Computed values

compound  case  functional  remark  ⁷³Ge isotropic HF parameter a [MHz]  uniaxial part (A∥ − A$_{iso}$)/2 of the Ge-73 hyperfine tensor [MHz]
zinc-blende SiGe  vacancy-phosphorus pair (v$_\text{Si}$–P$_\text{Ge}$), an ordered alloy, charge 0, spin 1/2, about Cs symmetry, nucleus: Ge with 3 Si at 2.41 to 2.50 Å, 3.64 Å from the atom with the most spin, mean of 2 alike  r²SCAN on HSE06 geometries  rough, as it's sensitive to the k-mesh; the isotropic part lacks core polarization  -26.4  -1.29
diamond-cubic germanium  fluorine-vacancy pair (F$_\text{i}$–v$_\text{Ge}$), at the measured lattice, charge -2, spin 1/2, about C1 symmetry, nucleus: Ge with 4 Ge at 2.46 to 2.49 Å, 4.26 Å from the atom with the most spin  r²SCAN on HSE06 geometries  probably depends on the cell's size; sensitive to the k-mesh; the isotropic part lacks core polarization  -11.8  -1.98